DFT results

the study of a defect (r2SCAN, against HSE06's band edges) predicts that V_{O} in orthorhombic lanthanum lutetium oxide has an O vacancy formation energy under O-poor conditions with the Fermi level at mid-gap of -0.15 eV. the study of a defect (r2SCAN, against HSE06's band edges) predicts that V_{O} in zinc orthotitanate (No. 95) has an O vacancy formation energy under O-poor conditions with the Fermi level at mid-gap of -0.03 eV. the study of a defect (r2SCAN, against HSE06's band edges) gives V_{O} in LuNdO₃ (No. 62) an O vacancy formation energy under O-poor conditions with the Fermi level at mid-gap of -0.06 eV. the study of a defect (r2SCAN, against HSE06's band edges) gives V_{O} in InNa₃O₃ (No. 2) an O vacancy formation energy under O-poor conditions with the Fermi level at mid-gap of -0.42 eV. the study of a defect (r2SCAN, against HSE06's band edges) gives V_{O} in Sm₃SbO₃ (No. 12) an O vacancy formation energy under O-poor conditions with the Fermi level at mid-gap of 0.97 eV.